B2 VRu, Lu_V, x_Lu = 12.5% by PBEsol+SOC => DOS within ~0.4 eV of EF 1.278 states/eV per atom, maximum absolute m_orb over all atomic sites 0.008 μB
Ni₅InTe in P4/mmm, I_Te, site fraction 1/4 by HSE12s (remark: doubtful: it relaxed to a cell whose proportions differ from the given one's by over 8%) => DOS within ~0.4 eV of EF 0.372 states/eV per atom
Hf8Al3GaN4 in R-3m by r2SCAN => DOS within ~0.4 eV of EF 0.322 states/eV per atom, excess enthalpy over a mechanical mixture of R3̄m Hf₂GaN and R3̄m Hf₂AlN 3.685 meV/atom
WCo₂Ni in P4/mmm, Co_W[0], supercell of 32 atoms by WC => DOS within ~0.4 eV of EF 0.899 states/eV per atom, degree of spin polarisation around EF -23.52 %, total spin magnetic moment of the cell 5.97 μB, maximum site-projected spin moment 1.975 μB
HfWAg in P4/nmm by r2SCAN => DOS within ~0.4 eV of EF 0.434 states/eV per atom
Ti12PtIn3 in P4/mmm, neutral In vacancy (site 2 of 2), 32-atom cell by PBEsol => DOS within ~0.4 eV of EF 1.470 states/eV per atom
FeNiTi₂O₆ in R3 by PBEsol => DOS within ~0.4 eV of EF 0.510 states/eV per atom, degree of spin polarisation around EF -99.86 %, maximum site-projected spin moment 3.604 μB, excess enthalpy over a mechanical mixture of R3̄ NiTiO₃ and R3̄ FeTiO₃ 11.22 meV/atom
Zr6AlTe2 in P31m by r2SCAN+SOC => DOS within ~0.4 eV of EF 0.721 states/eV per atom
Ba2Au3Si in Pmm2, neutral Au vacancy (next to 2 Si), 24-atom cell by r2SCAN => DOS within ~0.4 eV of EF 0.550 states/eV per atom
Ta₃Te₅Se in Cm by rVV10 => DOS within ~0.4 eV of EF 0.419 states/eV per atom, Hill shear modulus 23.91 GPa, E_Hill 60.01 GPa, highest Γ-point phonon frequency of the simulation cell 225.3 1/cm, excess enthalpy over a mechanical mixture of C2/m TaTe₂ and C2/m TaSe₂ 0.436 meV/atom, Poisson's ratio (Hill) 0.255
fluorite-type PtIn₂ by optB88-vdW => DOS within ~0.4 eV of EF 0.427 states/eV per atom
Sc2RhGa8 in Cmmm, Hf substituting for Sc, 1 in 6 by HISS => DOS within ~0.4 eV of EF 0.250 states/eV per atom
Hf₄SiC₂ in P2₁/m, Ge_C, site fraction 1/8 by PBEsol => DOS within ~0.4 eV of EF 0.416 states/eV per atom
Hf₂GaC in P6₃/mmc, Zn_Ga, site fraction 1/8 by HSE06 => DOS within ~0.4 eV of EF 0.271 states/eV per atom
W2Rh9Ga in P4/mmm, In substituting for Ga, 1 in 4 by r2SCAN+D3(BJ)-ATM => DOS within ~0.4 eV of EF 0.640 states/eV per atom
MgIrPtZn in F4̄3m, Mg_Ir[0], supercell of 32 atoms by PBEsol => DOS within ~0.4 eV of EF 0.237 states/eV per atom
SrAgGa₆ in P4/mmm by HSE12s => DOS within ~0.4 eV of EF 0.243 states/eV per atom
TaZn₂Ga₄ in I4/mmm, Gaᵢ[0], supercell of 28 atoms by HISS => DOS within ~0.4 eV of EF 0.282 states/eV per atom
2H-TaS₂ in P6₃/mmc, Cd_Ta, site fraction 1/8 by r2SCAN (remark: doubtful: the cells may differ in a second way, such as a distortion that only some of them made, so their differences needn't come from the stated change) => DOS within ~0.4 eV of EF 0.521 states/eV per atom
Ca₂MgAu in P4/mmm, V_Ca[0], supercell of 32 atoms by N12 => DOS within ~0.4 eV of EF 0.722 states/eV per atom
MgAg₅Ga₆ in C2/m by LDA => DOS within ~0.4 eV of EF 0.333 states/eV per atom
μ-Ta₇Ni₆ by HISS => DOS within ~0.4 eV of EF 0.619 states/eV per atom
Ba₂Al₃ in P1̄, V_Al[0] (site 1 of 2), supercell of 30 atoms by HSE06 => DOS within ~0.4 eV of EF 0.492 states/eV per atom
Mo₄Cr₃ in P6/mmm, V_Cr[0], supercell of 28 atoms by LDA => DOS within ~0.4 eV of EF 1.064 states/eV per atom
Pt₃Se₄ in R3̄m, I_Se (site 2 of 2), site fraction 1/16 by rVV10 => DOS within ~0.4 eV of EF 0.365 states/eV per atom
Hf₅Co₂Pt in Fmmm, Pd_Pt, site fraction 1/4 by HSE06 => DOS within ~0.4 eV of EF 0.714 states/eV per atom
Cu₂I₃ in Cc, Hg_Cu (site 2 of 2), site fraction 1/12 by OFR2 => DOS within ~0.4 eV of EF 0.847 states/eV per atom
Ta4Mn5Al in P4/mmm by r2SCAN (remark: doubtful: the cell may not be fully relaxed) => DOS within ~0.4 eV of EF 0.499 states/eV per atom, degree of spin polarisation around EF -27.12 %, maximum site-projected spin moment 2.285 μB
Zr₃C₂ in R3̄m, V_C[0], supercell of 35 atoms by r2SCAN => DOS within ~0.4 eV of EF 0.554 states/eV per atom
Ti2Ni3Si4 in Cmce by HSE06 => DOS within ~0.4 eV of EF 0.319 states/eV per atom
Sr₂NiCuSb₂ in P6̄m2, Al_Ni, site fraction 1/4 by HSE06 (remark: doubtful) => DOS within ~0.4 eV of EF 0.184 states/eV per atom
ZrPd12Bi3 in P4/mmm, neutral Kr interstitial, 32-atom cell by HSE06 (remark: doubtful: the average over energy may be far from the value at the Fermi level itself, and can even change the other way) => DOS within ~0.4 eV of EF 0.344 states/eV per atom